Simulation summary

| Crystal | Symmetry | Method | Remark | Result |
|---|---|---|---|---|
| Mg<sub>2</sub>GeBr<sub>6</sub> | P-31m, trigonal | HSE06 hybrid DFT | - | theoretical minimum direct energy gap 3.98 eV; theoretical band gap in the presence of spin-orbit coupling 3.95 eV |
| Ca<sub>8</sub>Fe<sub>3</sub>N<sub>8</sub> | C2/m, monoclinic | r2SCAN meta-GGA | - | D(E<sub>F</sub>) 0.12 per eV per atom |
| MnFe<sub>2</sub>GaN | C2/m, monoclinic | r2SCAN meta-GGA | - | D(E<sub>F</sub>) 0.52 per eV per atom |
| Ti<sub>8</sub>TaNb<sub>6</sub> | R-3, rhombohedral | r2SCAN meta-GGA | - | electron occupation of the 3d subshell per titanium atom 2.9; E<sub>F</sub>-referenced center of mass of the occupied Ti 3d partial DOS -1.18 eV; electron occupation of the 5d subshell per tantalum atom 4.1; E<sub>F</sub>-referenced center of mass of the occupied Ta 5d partial DOS -1.71 eV; electron occupation of the 4d subshell per niobium atom 4.4; E<sub>F</sub>-referenced center of mass of the occupied Nb 4d partial DOS -1.65 eV |
| NbPd<sub>4</sub>Cu | C2/m, monoclinic | r2SCAN meta-GGA | - | real part of the dielectric function at 633 nm 4.1; imaginary part of the dielectric constant at a wavelength of 633 nm 30 |
| HfTiIrPd | F-43m, cubic | r2SCAN meta-GGA | elastically unstable | density 13.2 g/cc |
| Cs<sub>2</sub>AmTe<sub>3</sub>O<sub>12</sub> | R-3m, rhombohedral | r²SCAN shifted to the HSE06 gap | - | n(E ⊥ c) at 589 nm 1.88; refractive index at 589 nm for light polarized along c 1.98 |
| RuPdAs | F-43m, cubic | r2SCAN meta-GGA | - | mean Ru Bader volume 16.8 Å³; mean Pd Bader volume 16.6 Å³; mean As Bader volume 14.0 Å³ |
| SnV<sub>3</sub>O<sub>8</sub> | Cm, monoclinic | r²SCAN+U | - | mean Sn Bader volume 9.9 Å³; mean V Bader volume 7.3 Å³; mean O Bader volume 14.0 Å³ |
| Li<sub>4</sub>Ce<sub>3</sub>Ge<sub>4</sub> | Immm, orthorhombic | r2SCAN meta-GGA | - | ρλ figure of merit along the worst transport axis 80.6 ×10⁻¹⁶ Ω m² |
| VGe<sub>2</sub> | P6<sub>2</sub>22, hexagonal | r2SCAN meta-GGA | - | logarithmic derivative of the magnetic moment with respect to volume 3.67; bulk modulus B 143 GPa |
| trirutile Ta<sub>2</sub>VO<sub>6</sub> | - | r²SCAN+U | - | in-plane (ab) electron effective mass 5.8 m_0; electron effective mass along c 0.96 m_0 |
| LaRhAg | Pmma | r2SCAN meta-GGA | - | D(E<sub>F</sub>) 0.56 per eV per atom |
| C<sub>10</sub>H<sub>10</sub>N<sub>2</sub>NiS<sub>8</sub> | P2<sub>1</sub>/c, monoclinic | r²SCAN+rVV10 | - | theoretical minimum direct energy gap 0.45 eV |
| V4Cr3Co | Pmmm | r2SCAN meta-GGA | - | magnetic moment at the Co site 1.34 μ_B |
| Rb<sub>3</sub>KLi<sub>2</sub>Bi<sub>2</sub> | P3m1, trigonal | r²SCAN+rVV10 shifted to the HSE06 gap | - | theoretical blueshift of the absorption onset from the bandgap 0.21 eV; photon energy at which the direct absorption coefficient reaches 10 μm⁻¹ 1.90 eV; coefficient of direct absorption for 589 nm light 25 per μm; ideal solar cell efficiency η (thickness L = 0.5 μm, direct absorption) 14.9 % |
| Zn7Ga3 | P-1 | r2SCAN meta-GGA | - | reflectance dip wavelength 650 nm; reflectance at the dip 75 % |
| Mg<sub>5</sub>PdGa<sub>4</sub> | P4/mmm, tetragonal | r2SCAN meta-GGA | - | volume-specific absorption cross-section σ<sub>abs</sub>/V of a small sphere in H₂O (400–700 nm) 14 μm²/μm³; volume-specific absorption cross-section σ<sub>abs</sub>/V of a small sphere in H₂O (700–1350 nm) 0.82 μm²/μm³ |
| C<sub>8</sub>H<sub>4</sub>ClNO<sub>2</sub> | Pna2<sub>1</sub>, orthorhombic | r²SCAN+rVV10 | - | average C Bader charge 0.39 e; average H Bader charge 0.22 e; average O Bader charge -1.19 e; average N Bader charge -1.34 e; average Cl Bader charge -0.26 e |
| La<sub>2</sub>NiPd<sub>4</sub>Ga<sub>3</sub> | P-4m2, tetragonal | r2SCAN meta-GGA | - | electron occupation of the 4d subshell per palladium atom 9.2; E<sub>F</sub>-referenced center of mass of the occupied Pd 4d partial DOS -3.48 eV; electron occupation of the 4s subshell per gallium atom 1.2; E<sub>F</sub>-referenced center of mass of the occupied Ga 4s partial DOS -6.68 eV; electron occupation of the 4p subshell per gallium atom 2.1; E<sub>F</sub>-referenced center of mass of the occupied Ga 4p partial DOS -2.75 eV |
| Sr2NiMoO6 | I4/m | r²SCAN+U | - | electron occupation of the 3d subshell per nickel atom 8.2; normalized first moment of the occupied Ni 3d projected density of states about the VBM -2.45 eV; electron occupation of the 4d subshell per molybdenum atom 3.3; normalized first moment of the occupied Mo 4d projected density of states about the VBM -4.48 eV; electron occupation of the 2p subshell per oxygen atom 5.1; normalized first moment of the occupied O 2p projected density of states about the VBM -2.40 eV |
| Sr2CuIrO6 | I4/m | HSE06 hybrid DFT | - | theoretical minimum direct energy gap 1.78 eV |
| Pd<sub>4</sub>Pt<sub>5</sub>Ag<sub>2</sub> | C2/m, monoclinic | r2SCAN meta-GGA | - | ε<sub>2</sub>^inter(0.5 eV) 151; ε<sub>2</sub>^inter(0.75 eV) 93; ε<sub>2</sub>^inter(1 eV) 62; ε<sub>2</sub>^inter(1.25 eV) 43; ε<sub>2</sub>^inter(1.5 eV) 30; ε<sub>2</sub>^inter(2 eV) 20 |
| NiCrAsO<sub>6</sub> | P4<sub>2</sub>nm, tetragonal | HSE06 hybrid DFT | - | theoretical minimum direct energy gap 0.46 eV |
| C<sub>6</sub>H<sub>12</sub>N<sub>2</sub>S<sub>4</sub> | C2/m, monoclinic | r²SCAN+rVV10 | - | pressure derivative of the band gap -185 meV/GPa; theoretical ∂E<sub>g</sub>/∂(ln V) 2.13 eV; theoretical direct band gap deformation potential ∂E<sub>g</sub>,dir/∂ln V 2.06 eV; bulk modulus B 11.5 GPa |
| Ba<sub>4</sub>AgZr<sub>3</sub>O<sub>12</sub> | Im-3m, cubic | r2SCAN meta-GGA | - | CIELAB lightness 36; color coordinate a* 19; CIELAB b* -9; CIE 1976 a,b chroma 20 |
| C<sub>8</sub>H<sub>5</sub>F<sub>6</sub>NO<sub>4</sub>S<sub>2</sub> | Fdd2, orthorhombic | r²SCAN+rVV10 | - | formation energy relative to the convex hull 326 meV/atom; crystal binding energy relative to isolated atoms 4.64 eV per atom; density 1.97 g/cc |
| C8H6N2S6 | P21/c | r²SCAN+rVV10 | - | principal component of the electric field gradient at the nitrogen site -5.58 ×10²¹ V/m²; N quadrupolar asymmetry parameter η<sub>Q</sub> 0.14; magnitude of the N quadrupole coupling constant 2.76 MHz; highest NQR transition frequency for N 2.17 MHz |
| Y<sub>3</sub>GaAl<sub>2</sub> | P-3m1, trigonal | r2SCAN meta-GGA | - | mean Y Bader volume 17.6 Å³; mean Ga Bader volume 28.5 Å³; mean Al Bader volume 28.7 Å³ |
| Mn<sub>9</sub>(PO<sub>4</sub>)<sub>8</sub> | P-1, triclinic | r²SCAN+U | - | average Mn Bader charge 1.81 e; average P Bader charge 3.87 e; average O Bader charge -1.48 e |
| CeIBr | P63/mmc | r²SCAN+rVV10 | - | NN Ce–Br separation 3.04 Å; NN Ce–I separation 3.22 Å |
| BiPoBr | P3m1 | r²SCAN+rVV10 | - | ratio of bulk modulus to shear modulus 1.86; P-wave velocity V<sub>P</sub> 2.37 km s⁻¹; transverse sound velocity 1.32 km s⁻¹; mean sound speed 1.47 km s⁻¹; Debye temperature (Θ<sub>D</sub>) 133 K; κ<sub>L</sub>,min 0.26 W/m-K |